Calculated properties

With r2SCAN+rVV10, we obtain for RuTh13SrS13 (P4/mmm, tetragonal) a shear modulus of 41 GPa and a Young's modulus of 110 GPa.

With r2SCAN meta-GGA, we obtain for MoVC (Pnma, orthorhombic) a shear modulus of 158 GPa and a Young's modulus of 396 GPa.

Calculations on Nb4O5N3 (Cm, monoclinic) with r2SCAN meta-GGA yield a shear modulus of 63 GPa and a Young's modulus of 169 GPa.

Calculations on Ru4Sr3O12 (I4/mmm, tetragonal) with r2SCAN meta-GGA yield a shear modulus of 95 GPa and a Young's modulus of 240 GPa.

Calculations on Ba4Mn4MoO3(PO4)(P2O7)3 (P1) with r2SCAN+U yield a shear modulus of 28 GPa and a Young's modulus of 74 GPa.

With r2SCAN meta-GGA, we obtain for CoHfGe (Pnma, orthorhombic) a shear modulus of 78 GPa and a Young's modulus of 202 GPa.

Calculations on Ba2K2Te3 (P4/nmm, tetragonal) with r2SCAN+rVV10 yield a shear modulus of 14 GPa and a Young's modulus of 35 GPa.

With r2SCAN meta-GGA, we obtain for AlY2SiO5N (C2, monoclinic) a shear modulus of 70 GPa and a Young's modulus of 178 GPa.

Calculations on Ga9Ni6Co2LiAs2 (P2/m, monoclinic) with DFT (PBEsol) yield a shear modulus of 67 GPa and a Young's modulus of 172 GPa.

Calculations on Be3B2O3N2 (R3m, rhombohedral) with r2SCAN meta-GGA yield a shear modulus of 233 GPa and a Young's modulus of 549 GPa.

With r2SCAN meta-GGA, we obtain for Pd3AsS5 (P2_12_12_1, orthorhombic) a shear modulus of 33 GPa and a Young's modulus of 84 GPa.

With r2SCAN meta-GGA, we obtain for La16OTe31 (Cm, monoclinic) a shear modulus of 26 GPa and a Young's modulus of 65 GPa.

With r2SCAN+U, we obtain for cesium chromate (Pnma, orthorhombic) a shear modulus of 12 GPa and a Young's modulus of 31 GPa.

With r2SCAN meta-GGA, we obtain for AgCaAsS3 (P2_13, cubic) a shear modulus of 10 GPa and a Young's modulus of 28 GPa.

With r2SCAN+rVV10, we obtain for SnIn2Nb4B2 (P-6m2, hexagonal) a shear modulus of 60 GPa and a Young's modulus of 158 GPa.

With r2SCAN meta-GGA, we obtain for Ti7CoN8 (Fm-3m, cubic) a shear modulus of 189 GPa and a Young's modulus of 464 GPa.